| compound | symmetry | system | theory | remark | ¹⁹⁷Au Fermi contact term a_iso [MHz] | gold-197 anisotropic hf parameter b (A∥ = a + 2b) [MHz] |
|---|---|---|---|---|---|---|
| rutile tin dioxide | P4_2/mnm | gold atom occupying a tin lattice site (AuSn), charge -1, spin 1, about D2h symmetry, nucleus: Au with 6 O at 2.13 to 2.16 Å, part of the defect and with the most spin | DD-PBE0 on HSE06 geometries | transition-metal guests' couplings missed their lab check; the ground state is unsure; the orbital term is left out, and may be large | -142 | -2.23 |
| zinc-blende SiGe | - | gold atom occupying a silicon lattice site (AuSi), an ordered alloy, charge 0, spin 1/2, about Cs symmetry, nucleus: Au with 4 Ge at 2.43 to 2.51 Å, part of the defect, 2.5 Å from the atom with the most spin | r2SCAN on HSE06 geometries | transition-metal guests' couplings missed their lab check; not the lowest state that a search found; the ground state is unsure; sensitive to the k-mesh; rough, as it's sensitive to the k-mesh; the orbital term is left out, and may be large | -36.1 | -16.4 |
| zinc-blende gallium phosphide | - | gold atom occupying a gallium lattice site (AuGa), charge +1, spin 3/2, about Td symmetry, nucleus: Au with 4 P at 2.42 Å, part of the defect and with the most spin | r2SCAN on HSE06 geometries | transition-metal guests' couplings missed their lab check; the ground state is unsure; the orbital term is left out, and may be large | -45.6 | 0.00 |